Relaxed structures from a DFT study of these cases:
- C on Si's site with added H near the interface of Si4O5N2 on Si(001)
- C on Si's site near the interface of Si4O5N2 on Si(001)

They can include metastable forms and reference structures, such as a clean host or a free molecule. Learned potentials proposed many of the starting structures, and made any amorphous part.

A periodic cell (CH7N22O54Si153, net moment 1 μB), relaxed in r2SCAN:
237
Lattice="11.5491 0 0 0 11.5491 0 -0.5436 -0.5228 28.8671" pbc="T T T"
O 10.904 7.295 0.171
O 0.38 11.348 0.307
O 3.286 11.321 0.327
Si 10.286 11.419 0.503
Si 9.29 3.843 0.576
O 5.126 6.022 0.592
Si 4.929 11.249 0.626
Si 2.186 3.553 0.654
Si 4.553 7.534 0.654
Si 5.185 3.28 0.828
Si 9.458 7.446 1.01
Si 2.252 7.587 1.02
Si 1.83 11.349 1.127
Si 9.543 1.788 1.818
O 5.532 8.068 1.843
Si 5.45 5.235 2.037
Si 1.772 5.521 2.027
Si 9.532 9.579 1.965
Si 5.464 1.453 2.137
Si 1.817 1.827 2.239
Si 9.36 5.515 2.236
Si 5.512 9.66 2.29
Si 1.796 9.421 2.387
Si 7.559 1.717 3.264
Si 11.33 1.859 3.424
Si 7.364 5.607 3.416
Si 11.38 5.553 3.442
Si 7.593 9.65 3.394
Si 3.628 5.557 3.51
Si 11.314 9.454 3.523
Si 3.677 1.722 3.636
Si 3.668 9.563 3.746
Si 7.456 3.649 4.728
Si 7.468 7.608 4.71
Si 7.554 -0.067 4.823
Si 11.326 7.496 4.824
Si 11.334 11.446 4.796
Si 3.671 3.684 4.922
Si 11.34 3.7 4.882
Si 3.673 7.51 4.881
Si 3.617 11.446 5.058
Si 9.371 7.529 6.147
Si 9.442 -0.107 6.204
Si 1.72 3.68 6.248
Si 5.614 3.672 6.225
Si 9.352 3.698 6.17
Si 1.709 7.531 6.195
Si 5.613 7.555 6.196
Si 5.631 11.425 6.231
Si 1.642 -0.114 6.261
Si 1.68 9.474 7.542
Si 9.399 9.477 7.522
Si 1.694 1.778 7.625
Si 5.593 1.766 7.605
Si 9.388 1.793 7.582
Si 1.714 5.627 7.589
Si 5.616 5.626 7.565
Si 9.354 5.625 7.553
Si 5.587 9.482 7.564
Si 3.654 1.749 8.938
Si 11.311 1.804 8.938
Si 3.671 5.636 8.932
Si 11.302 5.608 8.906
Si 3.619 9.496 8.883
Si 7.496 9.489 8.94
Si 11.319 9.487 8.897
Si 7.48 1.739 8.988
Si 7.478 5.646 8.993
Si 11.298 7.563 10.228
Si 3.635 -0.174 10.305
Si 11.295 -0.132 10.269
Si -0.189 3.696 10.31
Si 3.67 3.677 10.273
Si 7.5 3.679 10.297
Si 3.633 7.603 10.273
Si 7.447 7.609 10.345
Si 7.441 -0.189 10.389
Si 1.684 -0.111 11.613
Si 9.425 3.647 11.632
Si 5.58 3.676 11.647
Si 1.67 7.511 11.582
Si 9.419 7.612 11.632
Si 9.414 -0.144 11.694
Si 1.77 3.661 11.661
Si 5.495 7.71 11.726
Si 5.478 11.322 11.786
Si 9.479 5.623 12.847
Si 1.451 9.472 12.803
Si 5.532 5.689 12.856
Si 5.56 1.748 13.036
Si 1.764 5.603 12.977
Si 1.759 1.743 13.077
Si 9.446 1.768 13.078
Si 9.377 9.502 13.074
Si 5.457 9.509 13.397
Si 7.518 5.786 14.044
H 3.127 9.418 14.229
Si -0.209 5.46 14.251
Si 3.717 5.738 14.328
Si 7.483 1.729 14.402
Si -0.232 9.435 14.394
Si -0.164 1.725 14.457
Si 3.698 1.688 14.466
Si 7.531 9.632 14.556
C 4.079 9.441 14.816
Si 7.344 3.873 15.292
Si -0.077 7.389 15.523
Si 7.588 7.548 15.605
Si 3.647 3.79 15.727
Si -0.138 -0.228 15.812
Si -0.231 3.645 15.842
Si 3.895 7.693 15.804
Si 3.872 11.165 15.768
Si 7.668 -0.012 16.079
Si 9.092 3.872 16.748
Si 5.634 4.467 16.801
Si 9.546 7.093 16.786
H 2.038 1.506 16.948
Si 5.822 6.828 16.949
Si 1.81 6.997 16.863
Si 1.867 0.01 16.976
Si 1.775 4.414 17.04
Si 5.639 -0.083 17.333
N 9.314 5.439 17.414
Si 9.724 -0.044 17.477
O 8.322 2.772 17.774
O 1.428 7.877 18.207
O 6.051 3.953 18.343
O 5.433 10.088 18.265
N 5.666 1.338 18.412
N 9.808 7.636 18.43
O 10.259 1.127 18.525
O 2.016 3.737 18.529
O 6.303 6.982 18.516
O 9.506 10.235 18.468
Si 6.917 2.599 18.594
Si 9.719 6.006 18.954
Si 1.877 -0.078 19.336
Si 9.412 8.939 19.434
O 11.144 5.426 19.461
N 3.591 -0.116 19.613
O 3.449 8.657 19.592
Si 4.463 9.928 19.585
Si 1.837 8.371 19.687
Si 4.562 1.315 19.783
N 1.079 1.482 19.895
Si 7.156 7.065 19.894
Si 10.902 1.326 20.02
Si 1.952 3.04 19.999
N 7.823 8.665 20.025
O 7.424 2.31 20.096
N 8.5 5.923 20.127
N 1.212 9.983 20.061
N 3.507 2.522 20.555
O 1.371 7.091 20.659
O 7.582 -0.307 20.81
Si 0.461 5.69 20.813
O 10.391 9.033 20.778
O 10.642 0.002 20.901
O 10.185 2.504 20.886
H 6.161 6.838 20.942
O 5.434 9.7 20.858
O 1.345 4.282 20.959
Si 7.043 9.741 21.087
Si 7.071 1.182 21.229
Si -0.076 10.198 21.184
N 5.39 1.158 21.339
Si 9.029 5.643 21.733
N 10.767 5.867 22.031
H 2.915 0.526 22.077
Si 3.898 1.612 22.065
O 8.648 4.15 22.218
Si 9.284 2.669 22.252
O 8.027 1.65 22.445
O 8.11 6.687 22.566
O 7.353 9.269 22.619
O 0.553 10.382 22.678
Si 7.244 7.813 23.327
O 5.652 7.436 23.371
O 3.964 2.046 23.639
O 10.203 2.444 23.554
Si 10.967 6.162 23.723
H 1.247 4.711 23.756
O 10.805 7.747 24.075
Si 1.016 10.896 24.171
H 7.078 4.375 24.342
N 0.865 5.461 24.317
O 3.231 8.09 24.338
O 2.525 -0.063 24.367
O 9.652 5.535 24.463
O 0.065 0.559 24.647
Si 4.713 7.513 24.688
Si 3.59 1.046 24.912
Si 10.491 1.674 24.942
N 7.84 7.745 24.932
N 0.881 9.488 25.13
N 7.113 4.947 25.174
Si 8.388 6.082 25.325
Si 10.907 8.758 25.347
O 4.919 0.276 25.425
O 4.605 6.026 25.368
O 9.79 9.92 25.435
Si 2.199 8.503 25.543
O 9.205 0.926 25.588
N 5.379 8.617 25.828
O 10.985 2.797 25.982
Si 1.347 5.552 25.974
Si 7.061 8.831 26.042
N 7.271 10.554 26.029
O 3.031 1.959 26.125
Si 5.733 5.143 26.168
O 1.809 7.081 26.221
Si 8.898 11.023 26.24
O 2.476 4.475 26.402
Si 5.93 -0.08 26.662
O 10.877 7.918 26.725
O 2.96 9.385 26.652
N 5.095 3.673 26.798
Si 3.399 3.288 27.016
N 0.003 5.26 27.018
N 8.868 6.152 26.952
Si 4.451 9.101 27.177
O 6.488 1.298 27.312
Si -0.403 3.621 27.356
O 6.288 6.034 27.42
Si 10.455 6.515 27.434
O 7.453 8.381 27.561
O 9.221 11.027 27.834
Si 6.074 2.753 27.933
N 5.093 10.539 27.887
Si 7.621 6.793 27.953
O 0.716 2.827 28.197
O 4.362 7.887 28.223
O 9.889 3.603 28.339
O 7.427 3.45 28.479
H 1.191 7.314 28.533
N 3.181 2.982 28.73

A periodic cell (CH7N22O54Si153, charge +1), relaxed in r2SCAN:
237
Lattice="11.5491 0 0 0 11.5491 0 -0.5436 -0.5228 28.8671" pbc="T T T"
O 10.915 7.29 0.162
O 3.317 11.327 0.341
O 0.406 11.351 0.311
Si 10.311 11.415 0.503
Si 2.199 3.556 0.649
Si 9.302 3.842 0.567
O 5.166 6.026 0.604
Si 4.961 11.255 0.629
Si 4.586 7.537 0.662
Si 5.198 3.284 0.82
Si 9.473 7.445 1.002
Si 2.284 7.585 1.018
Si 1.856 11.351 1.129
Si 9.573 1.79 1.815
O 5.565 8.072 1.852
Si 5.483 5.23 2.043
Si 1.805 5.522 2.026
Si 9.566 9.575 1.965
Si 5.501 1.463 2.14
Si 1.85 1.83 2.238
Si 9.389 5.513 2.23
Si 5.551 9.665 2.292
Si 1.832 9.419 2.383
Si 7.601 1.724 3.274
Si 11.365 1.861 3.415
Si 7.407 5.597 3.429
Si 11.414 5.557 3.429
Si 7.634 9.651 3.398
Si 3.661 5.559 3.511
Si 11.352 9.454 3.518
Si 3.712 1.727 3.633
Si 3.703 9.568 3.742
Si 7.52 7.607 4.713
Si 7.604 -0.066 4.827
Si 7.525 3.649 4.76
Si 11.376 7.496 4.815
Si 11.382 11.449 4.785
Si 3.719 3.687 4.923
Si 11.4 3.704 4.868
Si 3.715 7.514 4.876
Si 3.658 11.45 5.054
Si 9.432 7.53 6.146
Si 9.502 -0.104 6.202
Si 1.767 3.686 6.246
Si 5.662 3.672 6.229
Si 9.452 3.7 6.193
Si 1.754 7.536 6.192
Si 5.658 7.555 6.187
Si 5.676 11.429 6.222
Si 1.684 -0.109 6.257
Si 1.727 9.48 7.537
Si 5.637 9.483 7.548
Si 9.489 9.478 7.517
Si 1.746 1.783 7.619
Si 5.643 1.762 7.604
Si 9.505 1.78 7.601
Si 1.77 5.634 7.587
Si 5.667 5.631 7.562
Si 9.47 5.64 7.569
Si 3.694 1.758 8.933
Si 7.562 1.779 8.941
Si 3.717 5.638 8.931
Si 7.561 5.615 8.947
Si -0.154 9.489 8.933
Si 3.669 9.502 8.865
Si 7.567 9.491 8.893
Si -0.132 1.762 9.004
Si -0.143 5.65 8.969
Si 3.664 -0.174 10.286
Si 7.611 -0.161 10.295
Si -0.149 3.696 10.313
Si 3.694 3.682 10.274
Si 7.533 3.684 10.299
Si -0.082 7.617 10.331
Si 3.67 7.617 10.258
Si 7.616 7.584 10.25
Si -0.086 -0.187 10.379
Si 5.601 -0.075 11.6
Si 5.598 3.696 11.648
Si 9.455 3.651 11.626
Si 5.627 7.625 11.552
Si 9.52 7.609 11.633
Si 9.51 -0.136 11.701
Si 1.789 3.655 11.655
Si 1.836 7.61 11.772
Si 1.854 11.322 11.812
Si 9.502 5.621 12.846
Si 6.065 9.565 12.797
Si 5.546 5.71 12.871
Si 5.562 1.771 13.049
Si 1.773 5.583 12.976
Si 1.758 1.755 13.081
Si 9.452 1.781 13.076
Si 9.538 9.501 13.06
Si 1.989 9.451 13.359
Si 7.534 5.802 14.033
H 4.377 9.363 14.146
Si -0.203 5.448 14.258
Si 3.689 5.72 14.326
Si 7.479 1.751 14.396
Si -0.178 1.72 14.459
Si 3.661 1.692 14.468
Si -0.107 9.431 14.462
Si 7.642 9.644 14.547
C 3.445 9.416 14.762
Si 7.293 3.902 15.281
Si -0.172 7.363 15.552
Si 7.494 7.557 15.592
Si 3.599 3.784 15.737
Si 3.631 11.155 15.748
Si -0.224 -0.211 15.841
Si -0.283 3.629 15.845
Si 3.616 7.662 15.792
Si 7.592 0.011 16.07
Si 9.031 3.866 16.742
Si 5.567 4.497 16.79
Si 9.441 7.088 16.794
Si 1.655 6.913 16.928
Si 5.684 6.89 16.929
Si 1.735 0.104 17.033
H 1.899 1.596 17.007
Si 1.698 4.38 17.059
Si 5.513 -0.119 17.282
N 9.246 5.43 17.416
Si 9.64 -0.034 17.503
O 8.245 2.74 17.726
O 1.335 7.851 18.242
O 5.342 10.067 18.234
O 6 3.954 18.312
N 5.573 1.32 18.358
N 9.741 7.632 18.425
O 10.188 1.127 18.548
O 1.958 3.704 18.536
O 6.251 6.996 18.475
O 9.437 10.227 18.466
Si 6.839 2.577 18.554
Si 9.666 6 18.956
Si 1.808 -0.079 19.372
Si 9.349 8.931 19.437
O 11.1 5.432 19.453
N 3.526 -0.131 19.605
O 3.383 8.643 19.585
Si 4.396 9.914 19.577
Si 1.773 8.361 19.709
Si 4.498 1.3 19.765
N 1.013 1.474 19.932
Si 7.093 7.054 19.874
Si 10.835 1.321 20.047
O 7.355 2.283 20.048
Si 1.893 3.026 20.017
N 7.76 8.653 20.017
N 8.443 5.915 20.121
N 1.151 9.975 20.073
N 3.454 2.507 20.549
O 1.323 7.082 20.684
O 7.532 -0.318 20.788
Si 0.41 5.683 20.818
O 10.331 9.024 20.777
O 5.379 9.691 20.839
O 10.574 -0.009 20.917
O 10.12 2.506 20.897
H 6.089 6.812 20.91
O 1.291 4.275 20.961
Si 6.987 9.734 21.08
Si 7.019 1.171 21.203
Si -0.138 10.188 21.2
N 5.339 1.139 21.308
Si 8.978 5.643 21.733
N 10.717 5.86 22.027
H 2.872 0.515 22.077
Si 3.86 1.598 22.057
O 8.586 4.154 22.224
Si 9.22 2.672 22.264
O 7.961 1.653 22.422
O 8.07 6.699 22.554
O 7.307 9.277 22.613
O 0.511 10.372 22.682
Si 7.215 7.822 23.329
O 5.627 7.439 23.372
O 3.948 2.033 23.627
O 10.137 2.443 23.563
H 1.214 4.7 23.747
Si 10.943 6.163 23.716
O 10.793 7.749 24.067
Si 0.996 10.896 24.17
H 7.061 4.386 24.337
N 0.847 5.462 24.302
O 3.219 8.106 24.343
O 2.508 -0.067 24.366
O 9.629 5.538 24.456
O 0.048 0.568 24.625
Si 4.696 7.522 24.694
Si 3.579 1.038 24.907
Si 10.475 1.676 24.943
N 7.826 7.753 24.928
N 0.869 9.492 25.134
N 7.097 4.958 25.17
Si 8.373 6.088 25.323
Si 10.897 8.758 25.342
O 4.911 0.271 25.419
O 4.589 6.037 25.38
O 9.782 9.92 25.431
O 9.203 0.929 25.615
Si 2.188 8.509 25.55
N 5.371 8.627 25.83
O 10.999 2.796 25.971
Si 1.341 5.551 25.958
Si 7.053 8.836 26.044
N 7.27 10.558 26.031
O 3.03 1.957 26.122
Si 5.723 5.154 26.168
O 1.8 7.079 26.212
Si 8.898 11.019 26.248
O 2.469 4.471 26.39
Si 5.929 -0.074 26.653
O 10.872 7.916 26.718
O 2.948 9.379 26.671
N 5.093 3.679 26.794
N 8.863 6.155 26.948
Si 3.4 3.29 27.006
N 0.001 5.258 27.008
Si 4.447 9.109 27.18
O 6.489 1.306 27.299
Si -0.397 3.619 27.346
O 6.286 6.04 27.421
Si 10.454 6.512 27.423
O 7.451 8.385 27.562
O 9.232 11.009 27.842
Si 6.079 2.76 27.923
N 5.098 10.548 27.885
Si 7.62 6.798 27.951
O 0.719 2.832 28.202
O 4.382 7.901 28.237
O 9.888 3.595 28.321
O 7.429 3.451 28.487
H 1.217 7.306 28.531
N 3.192 2.986 28.726

A periodic cell (CH7N22O54Si153, charge +1), relaxed in r2SCAN:
237
Lattice="11.5491 0 0 0 11.5491 0 -0.5436 -0.5228 28.8671" pbc="T T T"
O 10.918 7.288 0.159
O 3.315 11.328 0.342
O 0.407 11.352 0.313
Si 10.312 11.414 0.508
Si 9.306 3.84 0.566
O 5.166 6.025 0.606
Si 4.959 11.255 0.631
Si 2.202 3.557 0.658
Si 4.586 7.536 0.664
Si 5.198 3.282 0.824
Si 9.476 7.444 1.002
Si 2.283 7.583 1.021
Si 1.855 11.352 1.133
Si 9.572 1.789 1.818
O 5.563 8.072 1.855
Si 5.482 5.229 2.046
Si 1.803 5.522 2.034
Si 9.565 9.574 1.966
Si 5.499 1.462 2.145
Si 1.846 1.83 2.245
Si 9.393 5.513 2.229
Si 5.548 9.665 2.294
Si 1.828 9.419 2.385
Si 7.6 1.724 3.276
Si 11.36 1.862 3.425
Si 7.409 5.598 3.428
Si 11.411 5.555 3.44
Si 7.633 9.649 3.398
Si 3.66 5.559 3.516
Si 11.348 9.451 3.522
Si 3.708 1.728 3.639
Si 3.7 9.567 3.745
Si 7.516 7.606 4.715
Si 7.6 -0.068 4.828
Si 7.525 3.651 4.759
Si 11.365 7.497 4.824
Si 11.372 11.446 4.791
Si 3.71 3.688 4.93
Si 11.383 3.703 4.883
Si 3.711 7.514 4.881
Si 3.652 11.449 5.057
Si 9.492 -0.109 6.211
Si 5.662 3.676 6.224
Si 9.435 3.7 6.219
Si 1.748 7.535 6.195
Si 9.422 7.531 6.157
Si 5.655 7.557 6.189
Si 5.671 11.426 6.223
Si 1.678 -0.112 6.258
Si 1.754 3.686 6.254
Si 1.724 9.479 7.54
Si 9.46 9.477 7.533
Si 1.735 1.777 7.623
Si 5.648 1.767 7.593
Si 9.475 1.769 7.618
Si 1.755 5.636 7.594
Si 5.666 5.631 7.559
Si 9.437 5.65 7.592
Si 5.634 9.483 7.554
Si 3.702 1.766 8.91
Si 3.714 5.631 8.917
Si -0.167 9.49 8.922
Si 3.665 9.501 8.87
Si 7.546 9.493 8.925
Si 7.537 1.743 8.973
Si -0.148 1.758 9.006
Si 7.53 5.647 8.984
Si -0.162 5.656 8.979
Si 3.694 7.599 10.247
Si 3.712 -0.153 10.267
Si -0.161 3.695 10.313
Si 3.697 3.678 10.261
Si 7.527 3.679 10.281
Si -0.128 7.634 10.337
Si 7.518 7.611 10.32
Si 7.522 -0.182 10.362
Si -0.122 11.351 10.376
Si 1.786 3.652 11.641
Si 5.606 3.674 11.628
Si 9.441 3.651 11.62
Si 9.469 7.618 11.638
Si 1.875 -0.172 11.728
Si 5.55 -0.2 11.727
Si 9.471 -0.128 11.701
Si 1.835 7.566 11.715
Si 5.556 7.692 11.671
Si 9.477 5.624 12.835
Si 5.54 5.687 12.83
Si 5.561 1.752 13.018
Si 1.781 5.573 12.975
Si 1.771 1.759 13.08
Si 9.435 1.785 13.078
Si 2.368 9.463 13.116
Si 9.342 9.515 13.056
Si 5.418 9.514 13.279
H 0.957 9.67 13.898
Si 7.513 5.798 14.025
Si -0.215 5.447 14.226
Si 3.718 5.69 14.299
Si -0.18 1.739 14.44
Si 3.689 1.713 14.447
Si 7.464 1.743 14.397
C 3.789 9.452 14.481
Si 11.085 9.439 14.632
Si 7.471 9.641 14.56
Si 7.304 3.896 15.273
Si -0.144 7.337 15.553
Si 7.528 7.555 15.591
Si 3.739 11.139 15.631
Si 3.627 3.78 15.731
Si 3.762 7.695 15.656
Si -0.266 3.648 15.837
Si -0.238 -0.147 15.884
Si 7.596 0 16.075
Si 9.04 3.867 16.732
Si 5.589 4.493 16.79
Si 1.762 6.984 16.849
Si 9.461 7.077 16.797
H 2.008 1.492 16.921
Si 5.739 6.875 16.915
Si 1.809 -0.001 16.966
Si 1.741 4.4 17.029
Si 5.542 -0.111 17.272
N 9.252 5.426 17.415
Si 9.62 -0.011 17.53
O 8.255 2.742 17.715
O 1.413 7.882 18.181
O 5.35 10.073 18.215
N 5.583 1.325 18.35
O 6.013 3.955 18.316
N 9.765 7.627 18.424
Si 6.852 2.578 18.548
O 1.979 3.724 18.51
O 6.256 7.005 18.476
O 9.462 10.224 18.465
O 10.159 1.143 18.578
Si 9.673 5.994 18.955
Si 1.829 -0.089 19.33
O 11.102 5.413 19.443
Si 9.37 8.929 19.436
N 3.541 -0.128 19.591
O 3.411 8.643 19.59
Si 4.416 9.918 19.566
Si 1.799 8.363 19.675
Si 4.51 1.304 19.756
N 1.03 1.471 19.875
Si 7.103 7.06 19.873
O 7.375 2.281 20.04
Si 1.91 3.03 19.987
N 7.779 8.656 20.013
N 1.164 9.972 20.04
Si 10.855 1.324 20.051
N 8.45 5.917 20.118
N 3.464 2.51 20.534
O 1.328 7.079 20.63
O 7.553 -0.313 20.786
Si 0.419 5.679 20.8
O 10.352 9.026 20.773
O 5.402 9.703 20.825
O 10.613 -0.007 20.924
O 10.155 2.508 20.915
O 1.304 4.272 20.938
H 6.099 6.824 20.909
Si 7.007 9.739 21.076
Si 7.034 1.175 21.199
Si -0.107 10.184 21.189
N 5.351 1.146 21.299
Si 8.99 5.648 21.729
Si 3.87 1.602 22.049
N 10.733 5.864 22.017
H 2.88 0.521 22.064
O 8.6 4.157 22.215
Si 9.236 2.678 22.269
O 7.974 1.659 22.418
O 8.081 6.706 22.547
O 7.318 9.279 22.608
O 0.554 10.355 22.666
Si 7.223 7.825 23.327
O 5.636 7.442 23.37
O 3.958 2.033 23.62
O 10.14 2.455 23.577
Si 10.954 6.165 23.71
H 1.203 4.679 23.757
O 10.804 7.751 24.062
Si 1.011 10.89 24.16
H 7.067 4.383 24.337
N 0.854 5.46 24.299
O 3.226 8.104 24.34
O 2.518 -0.064 24.361
O 9.635 5.542 24.445
O 0.049 0.559 24.594
Si 4.704 7.521 24.693
Si 3.589 1.041 24.905
Si 10.487 1.67 24.944
N 7.833 7.754 24.925
N 0.877 9.491 25.13
N 7.104 4.957 25.168
Si 8.38 6.088 25.319
Si 10.905 8.757 25.341
O 4.92 0.274 25.418
O 4.597 6.035 25.375
O 9.788 9.918 25.432
Si 2.195 8.507 25.548
O 9.217 0.926 25.619
N 5.377 8.625 25.831
O 11.026 2.782 25.974
Si 1.345 5.548 25.958
Si 7.059 8.836 26.044
N 7.275 10.557 26.031
O 3.037 1.959 26.117
Si 5.729 5.151 26.168
O 1.804 7.077 26.207
Si 8.904 11.017 26.252
O 2.474 4.47 26.39
Si 5.934 -0.074 26.656
O 10.88 7.912 26.714
O 2.954 9.376 26.669
N 5.097 3.678 26.796
N 8.868 6.154 26.943
Si 3.403 3.29 27.008
N 0.004 5.253 27.006
Si 4.453 9.107 27.182
O 6.493 1.306 27.302
Si -0.391 3.613 27.347
O 6.291 6.039 27.419
Si 10.459 6.509 27.421
O 7.458 8.383 27.559
O 9.233 11.005 27.845
Si 6.081 2.759 27.928
Si 7.627 6.795 27.949
N 5.1 10.548 27.886
O 0.72 2.833 28.213
O 4.385 7.898 28.238
O 9.883 3.585 28.307
O 7.428 3.453 28.493
H 1.218 7.3 28.533
N 3.192 2.985 28.728

A periodic cell (CH7N22O54Si153, charge +1), relaxed in r2SCAN:
237
Lattice="11.5491 0 0 0 11.5491 0 -0.5436 -0.5228 28.8671" pbc="T T T"
O 10.909 7.287 0.158
O 0.394 11.347 0.303
O 3.301 11.321 0.329
Si 10.299 11.415 0.496
Si 9.296 3.838 0.565
O 5.157 6.018 0.597
Si 4.944 11.247 0.626
Si 2.192 3.551 0.656
Si 4.573 7.527 0.655
Si 5.191 3.277 0.824
Si 9.465 7.439 0.999
Si 2.27 7.575 1.014
Si 1.842 11.345 1.124
Si 9.556 1.784 1.812
O 5.548 8.065 1.846
Si 5.47 5.226 2.041
Si 1.787 5.515 2.029
Si 9.547 9.572 1.955
Si 5.482 1.453 2.139
Si 1.83 1.821 2.238
Si 9.375 5.509 2.228
Si 5.529 9.657 2.289
Si 1.812 9.411 2.377
Si 7.581 1.714 3.269
Si 11.343 1.851 3.418
Si 11.393 5.546 3.436
Si 7.39 5.591 3.425
Si 7.613 9.643 3.389
Si 3.644 5.55 3.51
Si 11.33 9.444 3.512
Si 3.691 1.717 3.635
Si 3.681 9.557 3.739
Si 7.492 7.601 4.707
Si 7.577 -0.078 4.821
Si 7.497 3.639 4.751
Si 11.343 7.489 4.816
Si 11.351 11.435 4.785
Si 3.691 3.677 4.924
Si 11.36 3.692 4.876
Si 3.689 7.504 4.875
Si 3.632 11.438 5.052
Si 9.395 7.521 6.146
Si 1.732 3.673 6.244
Si 5.639 3.661 6.223
Si 9.404 3.687 6.206
Si 1.725 7.524 6.188
Si 5.633 7.546 6.185
Si 5.649 11.413 6.22
Si 9.468 11.427 6.202
Si 1.656 11.423 6.253
Si 1.697 9.464 7.537
Si 9.432 9.464 7.524
Si 1.71 1.766 7.615
Si 5.619 1.75 7.595
Si 9.443 1.757 7.606
Si 1.73 5.621 7.583
Si 5.642 5.619 7.555
Si 9.403 5.637 7.575
Si 5.606 9.471 7.553
Si 3.669 1.74 8.913
Si 3.689 5.621 8.909
Si 3.637 9.485 8.87
Si 7.52 9.476 8.921
Si 11.35 9.473 8.913
Si 7.51 1.724 8.972
Si 11.367 1.748 8.985
Si 7.505 5.637 8.983
Si 11.351 5.641 8.951
Si 3.675 3.664 10.247
Si 3.651 7.581 10.246
Si 3.646 -0.177 10.278
Si 7.509 3.664 10.278
Si 11.354 3.686 10.288
Si -0.167 7.603 10.313
Si 7.492 7.6 10.327
Si -0.169 11.348 10.352
Si 7.487 11.346 10.363
Si 9.423 3.641 11.62
Si 1.754 3.656 11.606
Si 5.585 3.661 11.62
Si 9.448 7.613 11.639
Si 9.44 -0.16 11.695
Si 1.781 7.563 11.692
Si 5.52 7.673 11.664
Si 1.794 11.32 11.73
Si 5.503 11.322 11.711
Si 9.475 5.614 12.838
Si 5.531 5.67 12.83
Si 1.753 5.566 12.949
Si 5.544 1.724 13
Si 1.708 1.752 13.011
Si 9.426 1.762 13.067
Si 9.432 9.499 13.079
Si 2.001 9.422 13.204
Si 5.341 9.495 13.259
Si 7.508 5.782 14.027
Si -0.216 5.448 14.237
Si 3.695 5.67 14.277
Si -0.187 1.728 14.439
Si 3.63 1.725 14.364
Si 7.449 1.751 14.389
Si -0.107 9.421 14.392
C 3.676 9.399 14.422
Si 7.467 9.61 14.513
Si 7.311 3.888 15.297
Si 3.464 11.066 15.385
Si -0.134 7.375 15.516
Si 7.533 7.549 15.586
Si 3.721 7.671 15.639
Si 3.611 3.765 15.721
Si -0.173 -0.229 15.791
Si -0.26 3.638 15.832
Si 7.719 -0.018 16.027
H 4.784 -0.19 16.279
Si 9.068 3.883 16.741
Si 5.579 4.485 16.789
Si 1.737 6.962 16.84
Si 9.491 7.105 16.77
H 2.087 1.489 16.913
Si 5.734 6.876 16.899
Si 1.8 0.014 16.98
Si 1.738 4.395 17.029
N 9.281 5.451 17.396
Si 5.886 -0.088 17.492
Si 9.73 -0.044 17.477
O 8.307 2.801 17.797
O 1.431 7.876 18.179
O 6.004 3.971 18.333
O 5.414 10.097 18.258
N 5.688 1.339 18.443
N 9.785 7.646 18.41
O 10.249 1.132 18.517
O 2.005 3.716 18.511
O 6.261 7.021 18.463
O 9.48 10.242 18.461
Si 6.911 2.656 18.621
Si 9.695 6.015 18.936
Si 1.864 -0.086 19.346
O 11.121 5.43 19.438
Si 9.392 8.94 19.424
N 3.58 -0.116 19.601
O 3.438 8.654 19.574
Si 4.438 9.925 19.599
Si 1.822 8.359 19.666
Si 4.545 1.313 19.81
N 1.07 1.469 19.879
Si 7.119 7.077 19.854
Si 10.888 1.321 20.019
Si 1.937 3.037 19.989
N 7.795 8.678 19.999
N 1.199 9.974 20.043
O 7.386 2.352 20.124
N 8.467 5.933 20.1
N 3.494 2.522 20.552
O 1.355 7.083 20.631
O 7.553 -0.289 20.782
Si 0.436 5.687 20.796
O 10.375 9.029 20.762
O 10.632 -0.009 20.887
O 10.173 2.496 20.883
O 1.319 4.276 20.934
H 6.119 6.844 20.896
O 5.423 9.708 20.852
Si 7.036 9.75 21.083
Si 7.055 1.196 21.243
Si -0.087 10.187 21.181
N 5.371 1.156 21.353
Si 9.005 5.653 21.713
N 10.746 5.873 22.009
H 2.891 0.539 22.075
Si 3.88 1.62 22.083
O 8.632 4.154 22.191
Si 9.277 2.678 22.255
O 8.024 1.649 22.448
O 8.086 6.701 22.535
O 7.354 9.282 22.607
O 0.558 10.372 22.661
Si 7.237 7.823 23.321
O 5.645 7.456 23.358
O 3.951 2.052 23.648
O 10.194 2.462 23.554
Si 10.956 6.164 23.707
H 1.194 4.669 23.758
O 10.804 7.749 24.059
Si 1.015 10.891 24.163
H 7.072 4.372 24.333
N 0.854 5.456 24.296
O 3.23 8.1 24.329
O 2.523 -0.064 24.36
O 9.634 5.538 24.433
O 0.059 0.559 24.608
Si 4.71 7.52 24.683
Si 3.585 1.04 24.922
Si 10.493 1.674 24.936
N 7.838 7.748 24.92
N 0.879 9.486 25.121
N 7.106 4.949 25.162
Si 8.381 6.081 25.314
Si 10.905 8.756 25.338
O 4.92 0.273 25.42
O 4.603 6.03 25.355
O 9.79 9.919 25.424
Si 2.198 8.502 25.538
O 9.21 0.925 25.582
N 5.379 8.619 25.825
O 11.007 2.786 25.974
Si 1.343 5.545 25.956
Si 7.061 8.832 26.039
N 7.274 10.555 26.024
O 3.027 1.95 26.135
Si 5.728 5.145 26.159
O 1.804 7.074 26.198
Si 8.902 11.022 26.235
O 2.473 4.467 26.384
Si 5.933 -0.08 26.658
O 10.878 7.911 26.711
O 2.957 9.374 26.655
N 5.092 3.674 26.791
N 8.868 6.149 26.938
Si 3.398 3.289 27.014
N 0.002 5.253 27.004
Si 4.452 9.099 27.177
O 6.49 1.301 27.302
Si -0.397 3.615 27.349
O 6.289 6.037 27.407
Si 10.457 6.508 27.42
O 7.46 8.379 27.553
O 9.232 11.023 27.827
Si 6.076 2.755 27.927
Si 7.624 6.789 27.943
N 5.097 10.539 27.883
O 0.719 2.828 28.202
O 4.375 7.886 28.226
O 9.884 3.591 28.317
O 7.426 3.452 28.479
H 1.208 7.292 28.525
N 3.186 2.987 28.73
